Simulation summary

BaMnO₂ [P3₁21, no. 152]
functional: r2SCAN+U
maximum on-site magnetic moment: 3.81 Bohr magnetons
saturation magnetization: 0.00 T
E(lowest non-FM order) − E(FM): -86 meV per magnetic atom

Mn₃Co₆Ge₂P [Cmcm, no. 63]
functional: r²SCAN
maximum on-site magnetic moment: 3.31 Bohr magnetons
saturation magnetization: 1.36 T
magnitude of the spin polarisation P at the Fermi energy: 80 %
E(lowest non-FM order) − E(FM): 81 meV per magnetic atom